Computed values

## hexagonal KSbZn(112̄0) slab (P6₃/mmc), 6.7 Å thick
GAM results
remark: doubtful: it includes the strain energy of another functional's geometry
surface energy: 0.31 J/m2

## tetragonal Al₅Co₄Ir(101) slab (P4/mmm), 11.2 Å thick
HSE12s results
remark: doubtful: it includes the strain energy of another functional's geometry
surface energy: 0.10 J/m2

## orthorhombic CaPd₂Sn(001) slab (Pmmn), 10.6 Å thick
r2SCAN+D3(BJ) results
surface energy: 0.86 J/m2

## hexagonal AsSc₂Te(112̄0) slab (P6₃/mmc), 5.9 Å thick
HSE06 results
remark: doubtful: it includes the strain energy of another functional's geometry
surface energy: 1.12 J/m2

## orthorhombic Ru₆Ti₅W(001) slab (Immm), 12.9 Å thick
GAM results
remark: doubtful: it includes the strain energy of another functional's geometry
surface energy: 2.81 J/m2

## hexagonal AsAuSr(112̄0) slab (P6̄m2), 6.6 Å thick
PBEsol results
surface energy: 0.85 J/m2

## tetragonal Au₅SrZn(100) slab (I4̄m2), 10.7 Å thick
r2SCAN-L results
remark: doubtful: it includes the strain energy of another functional's geometry
surface energy: 0.80 J/m2

## tetragonal B₄CO₄(110) slab (I4̄), 16.1 Å thick
HSE06 results
surface energy: 1.16 J/m2

## hexagonal AuBaO₂(112̄0) slab (P6₃/mmc), 4.2 Å thick
PBEsol results
surface energy: 0.38 J/m2

## tetragonal NbTaTi(100) slab (I4mm), 6.5 Å thick
r2SCAN results
remark: doubtful: the cells may differ in a second way, such as a distortion that only some of them made, so their differences needn't come from the stated change
surface energy: 2.20 J/m2

## monoclinic Cd₂Mg₂STe₃(010) slab (Cm), 8.9 Å thick
r2SCAN results
surface energy: 0.33 J/m2

## Zn2SnO4 (Cmmm), (110) surface, 14.4 Å film
PBEsol results
surface energy: 0.47 J/m2

## orthorhombic CoPt₅(010) slab (Cmmm), 17.4 Å thick
PBEsol results
surface energy: 2.11 J/m2

## YScCr2O8 (I-4m2), (100) surface, 6.9 Å film
r2SCAN results
surface energy: 0.57 J/m2

## rhombohedral Cd₄HgSe₂Te₃(010) slab (R3m), 6.7 Å thick
PBEsol+D3(BJ) results
remark: doubtful: it includes the strain energy of another functional's geometry
surface energy: 0.51 J/m2

## orthorhombic I₅Na₄Tl(001) slab (Immm), 11.5 Å thick
PET-MAD-S 1.6+D3(BJ) (machine-learned potential) results
surface energy: 0.34 J/m2

## rock-salt YSb (Fm-3m), (001) surface, 18.4 Å film
PET-OMat-S (machine-learned potential) results
surface energy: 0.52 J/m2

## orthorhombic AuCaGaIn(110) slab (Cmc2₁), 8.3 Å thick
PET-OMat-S (machine-learned potential) results
surface energy: 0.74 J/m2

## tetragonal CaMgYZn(110) slab (P4mm), 10.1 Å thick
r2SCAN results
surface energy: 0.83 J/m2

## triclinic FInO₃Se(001) slab (P1̄), 19.6 Å thick
WC results
remark: doubtful: it includes the strain energy of another functional's geometry
surface energy: 0.39 J/m2

## tetragonal PdSi₃Sr(100) slab (I4mm), 4.3 Å thick
HSEsol results
remark: doubtful: it includes the strain energy of another functional's geometry
surface energy: 1.08 J/m2

## tetragonal AsMnO₈Y₂(100) slab (I4̄m2), 3.5 Å thick
PET-OMat-S (machine-learned potential) results
surface energy: 0.59 J/m2

## cubic AlNiPdTi(110) slab (F4̄3m), 6.4 Å thick
EAM (force field) results
surface energy: 1.31 J/m2

## cubic PtS₂(001) slab (Fd3̄m), 12.5 Å thick
MACE-MPA-0+D3(BJ) (machine-learned potential) results
surface energy: 1.11 J/m2